DFT results

Compound, Space group, System, Theory, Remark, Result
bare W(110), -, "reaction HfCl4 → HfCl3* + Cl* at a full inhibitor layer of 1,3-dimethylimidazol-2-ylidene (bound by IMe → C5H7N2* + ½ H2; 3.4 per nm²), less one molecule per cell,, 1.48 nm² cell", optB88-vdW//r2SCAN+rVV10, not checked against measurements, "saddle-point energy relative to the isolated reactants -2.20 eV; ΔETS = ETS(with inhibitor) − ETS(without inhibitor), best site on each surface 0.24 eV; reaction energy from the separated reactants to the adsorbed products -2.26 eV"
gaseous IrOF2⁺, -, "singlet, cation of: difluorooxoiridium", ωB97X-D3(BJ), -, zero-point energy 0.205 eV
amorphous Ga2O3, -, "O atom (bonded to 3 Ga at 1.89 to 1.94 Å), defect-free, quenched sample 2", r²SCAN, such values missed their lab check; a learned potential made the glass, ¹⁷O QCC (C_Q) 5.71 MHz; EFG asymmetry parameter η 0.32
SiH3Cl(ads) on CoSi2(110) with Co/Si termination, -, -, detailed balance with unit sticking on optB88-vdW//rev-vdW-DF2, "the same calculation in rev-vdW-DF2 missed its lab check on binding energies; some starts fell apart, so it may be short-lived", common logarithm of the desorption rate coefficient k_des in s⁻¹ at 200 °C 10.8; common logarithm of the desorption rate coefficient k_des in s⁻¹ at 300 °C 11.5; common logarithm of the desorption rate coefficient k_des in s⁻¹ at 400 °C 11.9
bare m-HfO2(-111) surface, -, "etch step *HfF + HF(g) → *HfF-F + H (on 1 O) (HF splitting its H-F bond; once the site has reacted with 1 HF), 1.31 nm² cell", ωB97M-V//r2SCAN+rVV10, not checked against measurements; a higher saddle may lie on the way; the saddle covers only a later part of the step; the saddle covers only part of the step, reverse activation energy 0.07 eV
amorphous In-Ga-Zn oxide (In:Ga:Zn = 3:1:1), -, "O atom (bonded to 4 In; 3.21 Å from the defect) at an O vacancy (charge +2; the missing O was bonded to 2 In, 1 Ga and 1 Zn; nearest metals Zn at 2.1 Å, In at 2.4 Å, Ga at 2.5 Å, In at 2.7 Å and Zn at 3.3 Å)", r²SCAN, "not checked against measurements; a learned potential made the glass; includes a lasting rearrangement of the glass; without the cell's charged background, about 0.2 eV higher per unit of positive charge; with the core hole its sign may differ", O 1s XPS binding energy shift (initial-state approximation) referenced to the mean of all O sites in the defect-free film 0.35 eV; initial-state ΔBE(O 1s) vs. the same atom without the defect 0.17 eV
ordered Hf0.5Zr0.5O2, "Pc, monoclinic", "W_Hf center, net spin 2 μB at charge -2 and 1 μB at charge -3", r²SCAN, one charge is never the lowest (negative U); such energies were too low in their lab check, Franck-Condon photoionization energy for electron release from charge -3 1.48 eV
amorphous Al2O3 with 7.2 OH/nm², -, "H2 adsorbed on a full inhibitor layer of hexamethyldisilazane (bound by SiMe3(NHSiMe3) + H* → SiC3H9* + SiC3H11N; 2.7 per nm²), 1.11 nm² cell", r2SCAN+rVV10, one patch of a glass that a learned potential made; the slab has a lower form, nearest-neighbour distance from the molecule's H to surface Si 3.18 Å; net Bader charge on the adsorbed molecule 0.00 e
HCl adsorbed on β-Si3N4(0001) with 6.0 Cl and 6.0 NH per nm², -, "coverage 0.67 per nm², intact", r2SCAN+rVV10, -, "total Bader charge summed over the adsorbate atoms, net of nuclear charge -0.01 e; adsorbate-induced shift of the vacuum level 0.23 eV"
amorphous InGaZnO4 (cooled at 3 K/ps), -, "In atom (bonded to 5 O; 3.51 Å from the defect) at an O vacancy holding two H (charge +2; as one H on metal and a hydroxyl; the missing O was bonded to 1 In, 1 Ga and 2 Zn; nearest metals Ga at 1.9 Å, Zn at 2.1 Å, Zn at 2.5 Å, In at 2.6 Å and Ga at 3.5 Å)", r²SCAN, "such values missed their lab check, which had only other elements; a learned potential made the glass; includes a lasting rearrangement of the glass", ¹¹⁵In C_Q 178 MHz; EFG asymmetry parameter η 0.21
antimony-doped wurtzite GaN (33.3% of cation sites), -, "stress-free, one quasi-random Ga32Sb16N48 cell", HSE, not checked against measurements, static k value perpendicular to the c-axis at fixed strain 20.93; static relative permittivity εr along c at constant strain 27.08
rock-salt MgO with 4 Sr for Mg in 16 formula units, -, "one quasi-random cell, stress-free, space group P1, pseudocubic axes a ≤ b ≤ c, single domain at 0 K and fixed strain", r2SCAN+rVV10 with PBEsol's Born charges and ε∞, "not checked against measurements; seems to include a switch that may be irreversible; the cell is polar, so this may be a frozen ferroelectric's response; r2SCAN+rVV10 misses the rise in permittivity seen in real (Be,Mg)O films", "ΔD/(ε0 ΔE) along b between E = ±1 MV/cm 70.7; polarization change ΔP along b under a field of 1 MV/cm applied in the stiffer sense 2.19 μC/cm²; energy-storage density W at E = 1 MV/cm (E ∥ b, stiffer polarity) 1.03 J/cm³; b-axis polarization induced by a 1 MV/cm field of the softer polarity 10.15 μC/cm²; volumetric capacitive energy density at 1 MV cm⁻¹ along b, for the field sign giving the larger induced polarization 1.81 J/cm³"
hydroxylated (101) face of α-cristobalite (SiO2) bearing 4.9 Q³ silanols per nm², -, "etch step (*O)2Si(OH)2 + HF(g) → (*O)SiF(OH)2 + *OH (HF breaking the Si-O back bond; once the site has reacted with 1 H2O), 1.63 nm² cell", HSE06-D3(BJ)//r2SCAN+rVV10 with a CCSD(T) cluster correction, r2SCAN+rVV10 missed its lab check on barriers, energy barrier from the adsorbed reactants to the transition state 1.52 eV; ΔETS vs. isolated reactants 0.94 eV; reverse activation energy 1.29 eV
the CsCl-type RuSi(110) / 6.7 Cl atoms per nm² / CsCl-type RuSi(110) junction, -, "listed from the bottom up, close-packed rows parallel", r²SCAN, an idealized interface, mean Bader net charge q of the Cl atoms in the interfacial layer -0.58 e; closest Cl-Si approach 2.32 Å; closest Cl-Ru approach 2.41 Å
amorphous In-Ga-Zn oxide (In:Ga:Zn = 3:1:2), -, "O atom (bonded to 2 In and 2 Zn; 3.95 Å from the defect) at interstitial H (charge +1; as a hydroxyl; nearest metals In at 2.6 Å, In at 2.7 Å, Ga at 2.9 Å, In at 3.0 Å and Ga at 3.1 Å)", LAK on r2SCAN geometries, such values missed their lab check; a learned potential made the glass, ¹⁷O QCC (C_Q) -2.74 MHz
clean Cu(111) vs. amorphous SiO2 with 4.1 OH/nm², -, "initial uptake of trichloro(cyclopentadienyl)hafnium after the inhibitor butanethiol (100 Pa; a full layer wherever it stays), precursor at 10 Pa", transition-state theory on rev-vdW-DF2//r2SCAN+rVV10 (no better than guessing on published processes), "this method missed its lab check on sticking probabilities; first steps on ideal surfaces, not a film's selectivity; one patch of a glass that a learned potential made; the limits are for a further step that takes 1 s or no time; the slab has a lower form; this approach missed its lab check on selectivity; uptake on Cu(111) is rough; uptake on SiO2 may be too low", lower bound on log10(r_uptake on Cu(111) / r_uptake on SiO2) at 150 °C -44.0; lower bound on log10(r_uptake on Cu(111) / r_uptake on SiO2) at 250 °C -35.3; upper limit of log10(R_Cu(111)/R_SiO2) for uptake at 150 °C -36.5; upper limit of log10(R_Cu(111)/R_SiO2) for uptake at 250 °C -29.3
germanium telluride (GeTe), "R3m, rhombohedral", "brittle cleavage parallel to the (11-20) crystallographic plane, polar rhombohedral structure", r²SCAN, this method missed its lab check; leaves out plastic flow and lattice trapping, "minimum Griffith mode-I fracture toughness over crack-front directions 0.197 MPa m^0.5; mode I critical stress intensity factor from the Griffith criterion, maximized over crack-front directions 0.232 MPa m^0.5"
CH4 on clean MgO(100), -, "coverage 0.71 per nm², intact", HSE06-D3//r2SCAN+rVV10, -, adsorption energy (negative if bound) -0.24 eV
hydrogenated amorphous silicon carbonitride (SiCN:H) with 39% H (modelled as Si36N22C28H54), -, one H2O molecule, r2SCAN on r2SCAN+rVV10 geometries, "not checked against measurements; the glass is a bond-switching model; for the intact gas, which may also react with the glass", "energy barrier for permeation from the gas phase to the highest saddle point on the most favourable path through the glass, median across 5 simulation cells 0.17 eV; overall diffusion barrier along the optimal minimum-energy path (MEP) through the glass, referenced to the lowest-energy site (5-cell median) 0.65 eV"
asymmetric 45.0° grain boundary (4 -4 1)/(-1 -14 10) (Σ99) in CsCl-type RuAl, -, -, PBEsol + Landauer transport, the same calculation in r2SCAN missed its lab check on pure metals' clean boundaries, "resistance–area product (RA) 1.34 fΩ m²; mean electron reflectivity seen from the (4 -4 1) grain 64.7 %; mean electron reflectivity seen from the (-1 -14 10) grain 64.4 %; area-normalised Landauer conductance, G/A 0.4835 ×10¹⁵ S/m²"
the gas-phase reaction Mo(NEtMe)6 → MoH(NEtMe)5 + MeN=CHMe, -, -, ωB97M(2)//PBE0-D3(BJ), not checked against measurements, reaction enthalpy ΔHr at T = 298 K 127.9 kJ mol⁻¹
gas-phase dissociative ionization e⁻ + BeMe → Be⁺ + CH3 + 2 e⁻, -, -, ωB97M-V//ωB97X-D3(BJ), not checked against measurements, thermochemical threshold Eth(0 K) 11.13 eV
amorphous indium gallium zinc oxide with an atomic ratio of In:Ga:Zn = 4:1:1, -, "O atom (bonded to 2 In and 2 Ga; 3.07 Å from the defect) at interstitial H (charge +1; as a hydroxyl; nearest metals In at 2.5 Å, In at 2.6 Å, In at 2.8 Å, Ga at 3.1 Å and In at 3.1 Å)", r²SCAN, such values missed their lab check; a learned potential made the glass, ¹⁷O QCC (C_Q) 3.74 MHz; EFG asymmetry parameter η 0.62
2H-tungsten diselenide, -, Ga_W center, r2SCAN+rVV10 with HSE06 band edges, this method missed its lab check, most positive thermodynamically stable charge state 0.00 e